DFT results

PtPdSi2 [Pmn21], +2% biaxial strain in the (010) plane by r²SCAN => longest center-to-vertex distance in the Pd coordination polyhedron 2.992 Å, relative change in the (010) interplanar spacing -1.503 %